crystal	symmetry	case	functional	γ_surf [J/m^2]
Cs2AgH2I2F3	C2	(150) surface	r2SCAN+rVV10	0.22